DFT results

C14H18Br2N2Pd in P-1, at a pressure of 4 GPa by HSE06+D3(BJ) (remark: doubtful) → hole mass (harmonic mean over directions) 3.674 m_e
Ge4Se3Te in Pm, +1.6% uniaxial strain along [010], other dimensions held by r2SCAN+rVV10 → hole mass (harmonic mean over directions) 0.404 m_e, energy relative to the unstrained cell 1.506 meV/atom, uniaxial stress, positive in tension 1.316 GPa
AlCu2Sr2 in R-3m, under biaxial strain of -1.2% in the (0001) plane by r2SCAN+SOC → volume 28.6 Å³/atom
TiMg6O8 in Fm-3m by r2SCAN (remark: doubtful) → electron effective mass 3.06 m_e